Q: What does HSE06 hybrid DFT give for ordered GaAl2O5 (space group Pnnm)?
A: The calculated direct band gap is 5.72 eV and the calculated SOC-corrected band gap is 5.66 eV.